crystal  symmetry  functional  reciprocal of the direction-averaged inverse hole effective mass [m0]
Al3As2Sb  #156  PBEsol  0.229